compound  method  remark  result
MgPSe3(0001) contacted by hexagonal Co(0001)  r2SCAN+rVV10 with HSE06 band edges  this method failed a lab check: a barrier's change between two metals on one substrate  barrier height ΦBn 1.56 eV; barrier height ΦBp 1.44 eV
YN(100) contacted by Ag(111)  r2SCAN+rVV10 with HSE06 band edges  this method failed a lab check: a barrier's change between two metals on one substrate  barrier height ΦBn -0.0626 eV; barrier height ΦBp 1.13 eV
Ba3SiO5(112) contacted by Ni2Ge(001)  r2SCAN+rVV10 with HSE06 band edges  this method failed a lab check: a barrier's change between two metals on one substrate  barrier height ΦBn 3.76 eV; barrier height ΦBp 1.18 eV
6H SiC(10-10) contacted by MoSi2(101)  r2SCAN+rVV10 with HSE06 band edges  this method failed a lab check: a barrier's change between two metals on one substrate  barrier height ΦBn 1.42 eV; barrier height ΦBp 1.50 eV
Mg2NF(100) contacted by HoRh(111), coincidence cell 2  r2SCAN+rVV10 with HSE06 band edges  this method failed a lab check: a barrier's change between two metals on one substrate; 4f levels left out  barrier height ΦBn 1.19 eV; barrier height ΦBp 2.48 eV
Pt deposited on BAs(001)  r2SCAN with HSE06 band edges  this method failed a lab check: a barrier's change between two contacts on one III–V crystal; this method failed a lab check: a barrier's change between two nitrides or other such compounds on Si or Ge  barrier height ΦBn 1.41 eV; barrier height ΦBp 0.356 eV
Cu(111) on Y2O3(110) (bixbyite structure)  r2SCAN+rVV10 with HSE06 band edges  -  barrier height ΦBn 2.52 eV
SrSi6N8(010) contacted by TiAl3(101)  r2SCAN+rVV10 with HSE06 band edges  this method failed a lab check: a barrier's change between two metals on one substrate  barrier height ΦBn 1.80 eV; barrier height ΦBp 2.64 eV
LiB3O5(100) contacted by LaRh2(110)  r2SCAN+rVV10 with HSE06 band edges  this method failed a lab check: a barrier's change between two metals on one substrate  barrier height ΦBn 3.71 eV; barrier height ΦBp 4.71 eV
Pm-3m NdZn(110) on P-3m1 SrMg2N2(10-11)  r2SCAN+rVV10 with HSE06 band edges  this method failed a lab check: a barrier's change between two metals on one substrate; 4f levels left out  barrier height ΦBn 0.934 eV; barrier height ΦBp 2.01 eV
rhombohedral LaAlO3(10-14) contacted by ZrSi2(001)  r2SCAN+rVV10 with HSE06 band edges  this method failed a lab check: a barrier's change between two metals on one substrate  barrier height ΦBn 1.03 eV; barrier height ΦBp 4.21 eV
InSb(110) contacted by DyH2(111)  r2SCAN+rVV10 with HSE06 band edges  this method failed a lab check: a barrier's change between two metals on one substrate; 4f levels left out  barrier height ΦBn -0.275 eV; barrier height ΦBp 0.364 eV